Computed values

We ran DFT (PBEsol) on Cr2N5Ti3(100) surface in C2/m, No. 12 (12.6-Å-thick slab) and found that its surface energy per unit area is 2.6 J/m2.
We ran DFT (PBE) on GeSi3TiV(100) surface in C2, No. 5 (6.2-Å-thick slab) (remark: doubtful: it includes the strain energy of another functional's geometry) and found that its surface energy per unit area is 1.8 J/m2.
When the (001) surface of Pt3Au in C2/c (4.6 Å film) is calculated with PET-OMAD-S (machine-learned potential), the surface energy per unit area is 1.5 J/m2.
When HfO4Sn(100) surface in C2/m, No. 12 (5.3-Å-thick slab) is calculated with DFT (PBE), the surface energy per unit area is 1.2 J/m2.
When IrO4W(001) surface in P21/c, No. 14 (5.2-Å-thick slab) is calculated with DFT (r2SCAN) (remark: doubtful: it includes the strain energy of another functional's geometry), the surface energy per unit area is 0.9 J/m2.
When tetragonal germanium(IV) oxide(001) surface (5.8-Å-thick slab) is calculated with DFT (PBE) (remark: doubtful: it includes the strain energy of another functional's geometry), the surface energy per unit area is 0.8 J/m2.
When Fe6Mn(100) surface in C2/m, No. 12 (8.9-Å-thick slab) is calculated with SevenNet-0 (machine-learned potential), the surface energy per unit area is 1.7 J/m2.
When body-centered tetragonal indium metal(100) surface (11.5-Å-thick slab) is calculated with PET-OMat-S (machine-learned potential) (remark: doubtful), the surface energy per unit area is 0.4 J/m2. When In (I4/mmm) is measured, the mean surface energy is 0.63 J/m² (generally measured just below melting point).